Calculated properties

Q: What does r²SCAN give for Mo_Si at the Si core of the basal-plane 90° Shockley partial dislocation in hexagonal SiC (space group P6_3mc) (4H polytype, Burgers vector 1/3⟨1-100⟩, line along ⟨11-20⟩, glide plane (0001), core structure: glide set, with the single-period reconstruction, one defect per 12.3 Å of line)?
A: The distance from Mo to its nearest atom (at the core, charge 0) is 2.00 Å, the Löwdin charge of Mo (at the core, charge 0) is 0.80 e, the Hirshfeld moment of Mo (at the core, charge 0) is 1.40 μB, the distance of its best site from the core's centre (charge 0) is 1.2 Å and the excess Voronoi volume of its best site in the clean core (charge 0) is 10.5 %.

Q: What does r2SCAN ΔSCF give for a complex of substitutional O and substitutional Be (O_C–Be_C) in cubic C (space group Fd-3m) (charge -2, atom: C with 3 C at 1.50 to 1.51 Å and 1 Be at 1.65 Å, 1.6 Å from the defect) (remark: such values missed their lab check; one k-point can split like atoms by about 0.3 eV)?
A: The core-level C 1s binding-energy shift (relative to the perfect crystal) is -4.00 eV, the initial-state part of the C 1s shift (relative to the perfect crystal) is -4.14 eV and the final-state (screening) part of the C 1s shift (relative to the perfect crystal) is 0.14 eV.

Q: What does HSE give for a complex of Y incorporated on the Hf sublattice and C incorporated on the O sublattice (Y_Hf–C_O) in HfZrO4 (space group Pc) (an ordered alloy, in its lowest form at each charge) (remark: its two charges lie on unlike sites or axes; not checked against measurements)?
A: The transition level above the valence band top at a hydrostatic volume change of -1.5% (+1/-1) is 3.287 eV, the transition level above the valence band top at a hydrostatic volume change of +1.5% (+1/-1) is 3.297 eV, the transition level above the valence band top at -2% biaxial strain in the (001) plane (+1/-1) is 3.128 eV, the transition level above the valence band top at -1% strain under uniaxial stress along [100] (+1/-1) is 3.303 eV and the transition level above the valence band top at +1% strain under uniaxial stress along [100] (+1/-1) is 3.277 eV.

Task: estimate the G0W0@ωB97X-D3(BJ)//ωB97X-D3(BJ) result for gaseous SnH2(NCMe) (name: (acetonitrile)dihydridotin) (remark: not checked against measurements).
Answer: binding energy of occupied level 8 (counted from the highest, with levels of like energy grouped) 18.5 eV, binding energy of occupied level 9 (counted from the highest, with levels of like energy grouped) 26.0 eV and binding energy of occupied level 10 (counted from the highest, with levels of like energy grouped) 29.9 eV

Task: estimate the r2SCAN+rVV10//rev-vdW-DF2 result for N2H4 on Ru(0001) with 3.1 Me-amd nm⁻² preadsorbed (1.59 nm² cell, Me-amd: N,N'-dimethylacetamidinate) (remark: the same calculation in rev-vdW-DF2 missed its lab check on clean surfaces).
Answer: adsorption energy (negative if bound) -0.88 eV

Task: estimate the r²SCAN result for cubic AlP (space group F-43m) (in tension along [100], other stresses relaxed).
Answer: transverse strain (along [010], at 30% tensile strain) -5.0 %

Q: What does HSE give for W on Ge's site in diamond-cubic Ge (space group Fd-3m) (at the measured lattice, charge 0, spin 1, about Td symmetry, nucleus: W with 4 Ge at 2.48 Å, part of the defect and with the most spin) (remark: transition-metal guests' couplings missed their lab check; much of the isotropic part may be the PAW potential's error; the PAW potential made test molecules' isotropic parts too large; the orbital term is left out, and may be large; the isotropic part lacks core polarization; in a test radical the isotropic part was over 25% off the all-electron value)?
A: The isotropic ¹⁸³W hyperfine coupling a is -39.2 MHz.

Task: estimate the HSE result for a complex of H at an interstitial site and Sc incorporated on the Al sublattice (H_i–Sc_Al) in AlN (charge 0, spin 1/2, about Cs symmetry, nucleus: Al with 4 N at 1.87 to 1.89 Å, 3.98 Å from the atom with the most spin) (remark: this charge is never the stable one; the isotropic part lacks core polarization).
Answer: principal ²⁷Al hyperfine value (smallest in size) 22.2 MHz, principal ²⁷Al hyperfine value (middle in size) 22.3 MHz and principal ²⁷Al hyperfine value (largest in size) 30.0 MHz